BiPt2Te3 (space group P-3m1, #164), V(Te)[0], 36 atoms/cell by DFT (PBEsol) → DOS within ~0.4 eV of EF 0.424 states/eV per atom
Fe3VZr2 (space group R-3m, #166), Na(Zr), 1 of 8 replaced by r2SCAN meta-GGA (remark: doubtful) → DOS within ~0.4 eV of EF 0.737 states/eV per atom, spin polarization P close to the Fermi level 12.09 %, total spin magnetic moment of the cell 14.02 Bohr magnetons, largest on-site spin moment 2.468 Bohr magnetons
Co3V (space group Pm-3m, #221), Pb(V), 1 of 8 replaced by r2SCAN meta-GGA → DOS within ~0.4 eV of EF 0.902 states/eV per atom
GaNi14V (space group P4/mmm, #123), Ag(Ni) (site 1 of 5), 1 of 28 replaced by DFT (PBEsol) → DOS within ~0.4 eV of EF 1.317 states/eV per atom, spin polarization P close to the Fermi level -33.08 %, total spin magnetic moment of the cell 8.082 Bohr magnetons, largest on-site spin moment 0.679 Bohr magnetons
Pt6Ni5P (space group Immm), Pd substituting for Ni (site 3 of 3), 20% Pd by HISS → DOS within ~0.4 eV of EF 0.285 states/eV per atom, spin polarization P close to the Fermi level -6.55 %, total spin magnetic moment of the cell 5.648 Bohr magnetons, largest on-site spin moment 1.538 Bohr magnetons
Y2IrSi2 (space group C2/m), Rh substituting for Ir, 1 in 6 by r2SCAN meta-GGA → DOS within ~0.4 eV of EF 0.562 states/eV per atom
MoZr2B6 (space group P6/mmm, #191), Sc(Zr), 1 of 12 replaced by DFT (PBEsol) → DOS within ~0.4 eV of EF 0.365 states/eV per atom
Sn3Ag5Pd4 (space group P3m1, #156) by r2SCAN meta-GGA → DOS within ~0.4 eV of EF 0.349 states/eV per atom
CuNi6Ir (space group P4/mmm, #123), Co(Ir), 1 of 4 replaced by r2SCAN meta-GGA → DOS within ~0.4 eV of EF 1.000 states/eV per atom, spin polarization P close to the Fermi level -55.85 %, total spin magnetic moment of the cell 21.35 Bohr magnetons, largest on-site spin moment 2.094 Bohr magnetons
Sn2CuPt9 (space group P4/mmm, #123), Ir(Pt) (site 4 of 4), 1 of 18 replaced by HSEsol → DOS within ~0.4 eV of EF 0.508 states/eV per atom
GaCu3 (space group Pmmn, #59) by optB88-vdW → DOS within ~0.4 eV of EF 0.289 states/eV per atom
Ir3TiLa2Si4 (space group P-4m2, #115) by HISS → DOS within ~0.4 eV of EF 0.486 states/eV per atom
Sn2Rh (space group I4/mcm, #140), In(Sn), 1 of 16 replaced by r2SCAN meta-GGA → DOS within ~0.4 eV of EF 0.363 states/eV per atom
Ta3Ni (space group Pm-3n), Co substituting for Ni, 1 in 8 by HSE06 hybrid DFT → DOS within ~0.4 eV of EF 0.703 states/eV per atom
Ga2InRuSc4 (space group R-3m, #166), Hf(Sc) (14-fold site), 1 of 16 replaced by HSE06 hybrid DFT → DOS within ~0.4 eV of EF 0.318 states/eV per atom
Cu2AuRh (space group P4/mmm, #123), Rh(Au)[0], 32 atoms/cell by r2SCAN meta-GGA → DOS within ~0.4 eV of EF 1.021 states/eV per atom
Mg3Y3IrAgCu (space group P3) by DFT (PBEsol) → DOS within ~0.4 eV of EF 0.757 states/eV per atom
Ni4Pt3Co2Fe3 (space group Pm, #6), V(Co)[0] (next to 4 Fe, 5 Ni and 3 Pt), 24 atoms/cell by HSE06 hybrid DFT → DOS within ~0.4 eV of EF 0.285 states/eV per atom, spin polarization P close to the Fermi level -26.95 %, largest on-site spin moment 3.523 Bohr magnetons
Al10As5P3Sb2 (space group Pm, #6) by r2SCAN meta-GGA → DOS within ~0.4 eV of EF 0.265 states/eV per atom
VPt3 (space group Pm-3m), Sr substituting for V, 1 in 8 by r2SCAN meta-GGA → DOS within ~0.4 eV of EF 0.862 states/eV per atom, spin polarization P close to the Fermi level 52.07 %, largest on-site spin moment 1.787 Bohr magnetons
Ti3CoAl8 (space group P2/m), neutral Ti vacancy (next to 12 Al), 24-atom cell by HSE06 hybrid DFT → DOS within ~0.4 eV of EF 0.390 states/eV per atom
ZnRu4Hf5 (space group P4/mmm, #123), V(Hf)[0] (site 1 of 3), 40 atoms/cell by DFT (PBEsol) → DOS within ~0.4 eV of EF 0.367 states/eV per atom
Ti2Zr2Se5Te3 (space group P1, #1), As(Te) (site 2 of 3), 1 of 9 replaced by r2SCAN+D3(BJ) → DOS within ~0.4 eV of EF 0.244 states/eV per atom
Zn6Au3Ca2 (space group P31m, #157) by v2-sregTM → DOS within ~0.4 eV of EF 0.408 states/eV per atom